DFT results

r2SCAN predicts that YRuIr2B in P4/mmm has a field gradient Vzz (Ir) of -15.1 ×10²¹ V/m², a field gradient's asymmetry (Ir) of 0.73, a quadrupole coupling size (Ir) of 297 MHz, a highest NQR line (Ir) of 161 MHz and a field gradient Vzz (B) of 0.11 ×10²¹ V/m².